First-principles data

Crystal, Space group, Method, Result
Na2ZnSe2, Ibam, r²SCAN shifted to the HSE06 gap, refractive index at long wavelengths 2.18; electronic permittivity 4.76; refractive index at 589 nm 2.31; birefringence at long wavelengths 0.091; birefringence at 589 nm 0.104; Abbe number 12
triclinic C12H10O4, "P-1, no. 2", r²SCAN+rVV10 shifted to the HSE06 gap, refractive index at long wavelengths 1.87; electronic permittivity 3.48; refractive index at 589 nm 1.97; birefringence at long wavelengths 0.597; birefringence at 589 nm 0.759; Abbe number 9.2
Be2FeF6, C2/c, r²SCAN+U shifted to the HSE06 gap, refractive index at long wavelengths 1.40; electronic permittivity 1.95; refractive index at 589 nm 1.40; birefringence at long wavelengths 0.011; birefringence at 589 nm 0.011; Abbe number 97
orthorhombic Sr5In2As6, "Pbam, no. 55", r²SCAN+rVV10 shifted to the HSE06 gap, refractive index at long wavelengths 3.10; electronic permittivity 9.61; refractive index at 589 nm 3.60; birefringence at long wavelengths 0.272; birefringence at 589 nm 0.170; onset of direct absorption at 1 per μm 1.31 eV
hexagonal K6SrO4, "P63mc, no. 186", r²SCAN shifted to the HSE06 gap, refractive index at long wavelengths 1.70; electronic permittivity 2.89; refractive index at 589 nm 1.74; birefringence at long wavelengths 0.003; birefringence at 589 nm 0.004; Abbe number 21
Li2NiF4, Imma, r²SCAN+U shifted to the HSE06 gap, refractive index at long wavelengths 1.45; electronic permittivity 2.10; refractive index at 589 nm 1.46; birefringence at long wavelengths 0.015; birefringence at 589 nm 0.016; Abbe number 84
trigonal NaCeMgCl6, "P-31c, no. 163", r²SCAN+U shifted to the HSE06 gap, refractive index at long wavelengths 1.61; electronic permittivity 2.61; refractive index at 589 nm 1.63; birefringence at long wavelengths 0.030; birefringence at 589 nm 0.032; Abbe number 61
monoclinic Rb2ZnPd2O6, "C2/m, no. 12", r²SCAN shifted to the HSE06 gap, refractive index at long wavelengths 2.29; electronic permittivity 5.24; refractive index at 589 nm 2.44; birefringence at long wavelengths 0.343; birefringence at 589 nm 0.427; Abbe number 10
Ge7F16, Cc, r²SCAN+rVV10 shifted to the HSE06 gap, refractive index at long wavelengths 1.69; electronic permittivity 2.84; refractive index at 589 nm 1.72; birefringence at long wavelengths 0.038; birefringence at 589 nm 0.044; Abbe number 35
monoclinic Rb3Ac2BiS6, "C2/m, no. 12", r²SCAN shifted to the HSE06 gap+SOC, refractive index at long wavelengths 2.28; electronic permittivity 5.21; refractive index at 589 nm 2.45; birefringence at long wavelengths 0.134; birefringence at 589 nm 0.182; Abbe number 8.3
orthorhombic FrMgInF6, "Imma, no. 74", r²SCAN shifted to the HSE06 gap, refractive index at long wavelengths 1.47; electronic permittivity 2.16; refractive index at 589 nm 1.48; birefringence at long wavelengths 0.010; birefringence at 589 nm 0.010; Abbe number 86
KAg2BiCl6, R3, r²SCAN shifted to the HSE06 gap+SOC, refractive index at long wavelengths 1.95; electronic permittivity 3.81; refractive index at 589 nm 2.03; birefringence at long wavelengths 0.030; birefringence at 589 nm 0.040; Abbe number 14